{"compound": "SnWS2Se2", "space_group": "No. 8", "method": "rVV10", "⟨dNN⟩ (W site, 6-fold coordination) [Å]": 2.527}
{"compound": "TaWSe4", "space_group": "No. 10", "method": "rev-vdW-DF2", "⟨dNN⟩ (W site, 6-fold coordination) [Å]": 2.570}
{"compound": "TaWS2Se2", "space_group": "No. 12", "method": "PBE+D3(BJ)", "⟨dNN⟩ (W site, 6-fold coordination) [Å]": 2.514}
{"compound": "WPtS4", "space_group": "No. 12", "method": "PBE+D3(BJ)", "⟨dNN⟩ (W site, 6-fold coordination) [Å]": 2.410}